Simulation summary

K3Cd2ZnF9 [No. 164] | DFT (r2SCAN) | electric field gradient Vzz at Cd -0.43 ×10²¹ V/m² | asymmetry parameter of the electric field gradient at Cd 0.00 | electric field gradient Vzz at Zn 0.28 ×10²¹ V/m² | asymmetry parameter of the electric field gradient at Zn 0.00 | magnitude of e²qQ/h at the Zn site 0.823 MHz | frequency of the uppermost Zn NQR line 0.247 MHz
YAu5 [Cm] | DFT (r2SCAN) | electric field gradient Vzz at Y 0.18 ×10²¹ V/m² | asymmetry parameter of the electric field gradient at Y 0.38
C15H12Cl2N2O3 [No. 9] | hybrid DFT (HSE06) | calculated minimum direct energy gap 3.28 eV | calculated band gap with SOC 3.28 eV
La5C2Br9 [No. 62] | r²SCAN+rVV10 shifted to the HSE06 gap | long-wavelength refractive index 2.26 | electronic contribution to the dielectric constant 5.12 | refractive index at 589 nm 2.49 | Δn(λ → ∞) 0.150 | optical birefringence at 589 nm 0.282 | direct absorption edge (α = 1 μm⁻¹) 2.57 eV
Sr2Rh3Ir2B4 [No. 69] | DFT (r2SCAN) | modulus of elasticity in shear 93.8 GPa | E-modulus 238 GPa | Poisson ratio 0.27 | crystallographic density Dx 9.59 g/cm3 | bulk modulus 169 GPa | elastic anisotropy index Aᵁ 0.28
Cs3Li2CeBr8 [No. 164] | r²SCAN+U | energy above the convex hull 61 meV/atom | crystallographic density Dx 3.61 g/cm3
RbPaTe2Cl [No. 11] | r²SCAN+rVV10 | magnitude of e²qQ/h at the Cl site 6.02 MHz | frequency of the uppermost Cl NQR line 3.01 MHz
(CH3NH3)2NaRuBr6 [No. 12] | hybrid DFT (HSE06) | calculated band-gap energy 1.94 eV